Calculated properties

formula; space group; method; result
SbTe₄Th₅; No. 87; r²SCAN+rVV10; "D_calc 9.49 g cm⁻³; formation energy ΔEcp relative to the most competing phases 74 meV atom⁻¹; atomization energy per atom 5.62 eV per atom; DOS at EF 0.82 per eV per atom"
Ir₂KO₆; No. 162; DFT (r2SCAN); "D_calc 6.25 g cm⁻³; formation energy ΔEcp relative to the most competing phases 27 meV atom⁻¹; atomization energy per atom 4.56 eV per atom; DOS at EF 0.13 per eV per atom"
In₃Mg₂Pd₃; No. 193; MS2; "D_calc 8.11 g cm⁻³; DOS at EF 0.22 per eV per atom"
Er2Sc3S6; C2/m; DFT (r2SCAN); "D_calc 4.93 g cm⁻³; formation energy ΔEcp relative to the most competing phases -2 meV atom⁻¹; DOS at EF 0.42 per eV per atom"